DFT results

| Formula | Space group | System | Functional | Remark | Result | experiment |
|---|---|---|---|---|---|---|
| K2MoO4 | #12 | - | DFT-r2SCAN | - | mass density 3.12 g/cc; formation energy with respect to competing phases -135 meV/atom; cohesive energy (E_coh) 4.95 eV per atom | density = 3.105 g/cm³ (monoclinic, X-ray powder diffraction) |
| Zr3Mo2Si3 | #193 | - | DFT-r2SCAN | - | net magnetic moment μ 0.0 μ_B/atom | - |
| delta′-NbN | P63/mmc | (10-12) surface | DFT-PBE | - | surface energy γ 2.5 J m⁻² | - |
| LiSrBr2Cl | Pnma | - | DD-r2SCANH with spin-orbit coupling | - | calculated bandgap 7.7 eV | - |
| Cs6LaSc(AsO4)4 | #164 | - | DFT-r2SCAN | - | calculated bandgap 4.4 eV | - |
| RbBaPt4 | #216 | (110)-oriented surface | r2SCAN+rVV10 | - | vacuum work function 3.0 eV | - |
| LiIr | #194 | - | r2SCAN+rVV10 | - | mass density 12.58 g/cc; cohesive energy (E_coh) 4.81 eV per atom; electronic DOS g(E_F) 0.53 per eV per atom | - |
| KZnP | #194 | - | DFT-HSE06 | - | calculated bandgap 1.7 eV | - |
| carbon-doped GaAs with a dopant concentration of 10^18.5 cm⁻³, annealed at 500 °C after growth at 700 °C, an anion share of 0.2 and a hydrogen pressure of 10^−2 bar | - | - | VASP (PBEsol) | - | log10 p (cm^-3) 18.50; acceptor level E_A 0.0202 eV; log10 of the compensating charge concentration in cm⁻³ 12.87; chemical potential excess over saturation 1.02 eV | - |
| 875 °C-grown GaAs + 35% AlAs alloy (anion share 0.3, Be dopant at 10^19 atoms/cm³) | - | - | VASP (PBEsol with hybrid band edges) | in holes, at the solubility limit | log₁₀(doping limit/cm⁻³) 19.32 | - |
| Y2MgNiCd | #63 | - | DFT-r2SCAN | - | cell volume per atom 23 A^3/atom | - |
| Rb2Pd3S4 | #69 | P incorporated on the S sublattice | r2SCAN, against HSE06's band edges | - | depth of the defect's deepest level from the nearer band edge 1.07 eV; position of the defect's donor level below E_CBM 1.69 eV; height of the impurity acceptor level above the valence-band edge 1.07 eV | - |